Q: What does HSE06 on r²SCAN+rVV10 geometries give for scandium-doped wurtzite AlN (16.7% of cation sites) ((0001) film, +1% biaxial strain, one Al₄₀Sc₈N₄₈ SQS, lowest-barrier unconstrained switching path found, 48 f.u.)?
A: The theoretical band gap (at the transition state) is 4.68 eV.

Task: estimate the ωB97X-D3(BJ) result for gaseous ReO3H⁻ (doublet, anion of: hydridotrioxorhenium).
Answer: center-to-ligand d_min(Re–O) 1.732 Å, maximum centre-to-ligand Re–O distance 1.774 Å, d(Re–H) 1.667 Å, H-Re-O bond angle (min.) 96 °, largest H–Re–O bond angle 105 ° and min ∠O-Re-O 111 °